| compound | symmetry | theory | room-temperature resistivity [μΩ cm] |
|---|---|---|---|
| SrZnAl2Si | I4mm | DFT-PBEsol | 26 |